First-principles data

TiCo3, (111)-cut slab, with a thickness of about 8 Å / r2SCAN meta-GGA (remark: doubtful) / calculated band gap: 0.00 eV